- PtNiCo$_{4}$Fe$_{2}$B$_{4}$ [Amm2, #38]: HISS N(E) within ~0.4 eV of E$_{F}$ 0.166 states/eV per atom, spin polarization near the Fermi level 25.01 %, highest spin moment of any atom 3.448 μ_B
- NbIr5Al4 [P4/mmm]: PET-OMAD-S (machine-learned potential) C$_{44}$ 133.3 GPa, Poisson's ratio (Voigt–Reuss–Hill average) 0.287, polycrystalline longitudinal sound velocity 5.276 km s⁻¹, shear sound speed (polycrystalline) 2.882 km s⁻¹, Debye temperature (elastic) 398.9 K
- TaNbSi [Fmmm]: PBEsol average volume per atom 16 A^3/atom
- CdZn3Te4 [P-4m2], -1.6% biaxial strain in the (001) plane: LDA calculated minimum direct band gap 1.076 eV
- stannite ZnCu$_{2}$SiTe$_{4}$ [I$\bar{4}$2m, #121], -2.4% biaxial strain in the (100) plane: r2SCAN strain energy per atom 7.728 meV atom⁻¹, average of the two in-plane principal stresses (tension taken as positive) -1.987 GPa
- BiCdBaH [P3m1, #156]: HSE06 calculated minimum direct band gap 0.871 eV
- VSi [P2$_{1}$3, #198], on the lattice of CrSi: r2SCAN average nearest-neighbor distance 2.308 angstrom, average nearest-neighbor distance at the 13-coordinate V site 2.608 angstrom
- Rh$_{2}$MoW$_{3}$ [Fmm2, #42]: PBEsol calculated E$_{gap}$ 0.0 eV
- Ru$_{2}$TaGe [Fm$\bar{3}$m, #225]: r2SCAN average nearest-neighbor distance 2.670 angstrom, lattice constant a 6.165 angstrom, average nearest-neighbor distance at the 8-coordinate Ta site 2.670 angstrom
- RhAlF$_{6}$ [R$\bar{3}$, #148], +1.5% uniaxial strain along [1-100]: r2SCAN average volume per atom 11 A^3/atom
- AlZnAsSe [R3m, #160]: PET-OMat-S (machine-learned potential) average volume per atom 24 A^3/atom
- YPd6Ga [P4/mmm]: MACE-MPA-0 (machine-learned potential) minimum optical phonon frequency ω$_{min}$ at the Γ point (imaginary modes negative) 75.32 1/cm
- PdPtNi$_{2}$ [P4/mmm, #123]: SevenNet-0 (machine-learned potential) minimum optical phonon frequency ω$_{min}$ at the Γ point (imaginary modes negative) 103.8 1/cm
- AlGa$_{2}$P$_{2}$Sb [P3m1, #156]: HSE06 calculated E$_{gap}$ 0.5 eV
- In3GaP3As [Cm], +2.4% biaxial strain in the (001) plane: GW (G₀W₀@r²SCAN) calculated minimum direct band gap 0.846 eV
- NbAlO$_{4}$ [F$\bar{4}$3m, #216], on the lattice of GaNbO4: SOGGA11 (remark: without LO-TO splitting) ω$_{max}$(Γ) 934 1/cm
- HfCuAgSe$_{3}$ [Cmcm, #63]: PET-OMat-S (machine-learned potential) average volume per atom 21 A^3/atom
- HgMg$_{3}$S$_{4}$ [P$\bar{4}$3m, #215], at 1 GPa: PBEsol minimum optical phonon frequency ω$_{min}$ at the Γ point (imaginary modes negative) 51.66 1/cm, average lattice thermal conductivity at 300 K 4.739 W/(m K), mean κ$_{lat}$ of the monoisotopic crystal at T = 300 K 4.816 W/(m K)
- PtHf$_{2}$S$_{4}$Se$_{2}$ [P3m1, #156]: HSE06+D3(BJ) C$_{33}$ 52.48 GPa, C$_{44}$ 20.16 GPa, Poisson's ratio (Voigt–Reuss–Hill average) 0.215
- ZnAgAu$_{2}$ [P4/mmm, #123]: LDA average volume per atom 16 A^3/atom
- AlGaNAs [Pmn2$_{1}$, #31]: r2SCAN N(E) within ~0.4 eV of E$_{F}$ 0.044 states/eV per atom
- SnGe8C3 [Pmm2]: r2SCAN minimum optical phonon frequency ω$_{min}$ at the Γ point (imaginary modes negative) -658.0 1/cm
- Ga$_{4}$ScLuS$_{8}$ [C2/m, #12]: PBEsol average volume per atom 20 A^3/atom
- PdV$_{2}$ [Fd$\bar{3}$m, #227]: MEAM (force field) average volume per atom 14 A^3/atom
- SnWO5 [Cm]: AM05 (remark: doubtful) orientationally averaged effective hole mass (harmonic average) 2.213 mₑ
- InGaB2N4 [I-42m]: PBEsol ε$_{s}$ 14
- MnAgO$_{2}$ [C2/m, #12], -1% biaxial strain in the (100) plane: PET-OMat-S (machine-learned potential) (remark: not the ground state; without LO-TO splitting) ω$_{max}$(Γ) 603 1/cm
- CdKCsO$_{2}$ [C2/m, #12]: PBEsol Debye temperature (elastic) 213.2 K
- Cd$_{3}$ZnAs$_{4}$O$_{14}$ [C2, #5]: PBEsol formation enthalpy -1.3 eV per atom
- L21 AlPd$_{2}$Zr, +3% biaxial strain in the (001) plane, other dimensions held: SCAN calculated E$_{gap}$ 0.0 eV [experiment: unstrained AlPd2Zr (Heusler, Fm-3m): band gap 0 eV (a metal, no gap)]
- CrNb$_{3}$C$_{4}$ [Pm$\bar{3}$m, #221], +2% biaxial strain in the (001) plane, other dimensions held: AM05 N(E) within ~0.2 eV of E$_{F}$ 0.367 states/eV per atom, spin polarization near the Fermi level 1.70 %, highest spin moment of any atom 2.118 μ_B, strain energy per atom 19.82 meV atom⁻¹, average of the two in-plane principal stresses (tension taken as positive) 14.29 GPa
- Cu$_{2}$PbSrAs$_{2}$ [P$\bar{3}$m1, #164]: BEEF-vdW average volume per atom 23 A^3/atom